Computed values

When interstitial F at the coincidence interface of tetragonal MoSi2(110) with N-terminated wurtzite AlN(000-1) (most stable interstitial site, one solute atom per 0.71 nm², matched at 4:9 surface cells, rotated by 0.1°, AlN strained by -2.8% and -3.1%) is calculated with DFT (r2SCAN) (remark: not checked against measurements; an idealized interface, with no sites tried inside the AlN), the segregation energy from an interstitial site in bulk MoSi2 (negative if bound) is -5.64 eV.